DFT results

We ran r2SCAN on a small electron polaron in magnesium tantalate (MgTa2O6) (P42/mnm) and found that its self-trapping energy is 0.30 eV, its energy level below the conduction band minimum is 1.51 eV and its structural distortion energy ΔE_dist is 1.21 eV.